a Si vacancy with added 2 H near the interface of HfO2/SiO2 on Si0.75Ge0.25(001) strained to Si, 3.1 Å into the Si0.75Ge0.25 from interface 1, the upper (001) face of Si0.75Ge0.25 against SiO2 by HISS (remark: one site in one model; one charge is only metastable; the same calculation in HSE06 missed its lab check) → -1/-2 CTL relative to the Si$_{0.75}$Ge$_{0.25}$ VBM 1.52 eV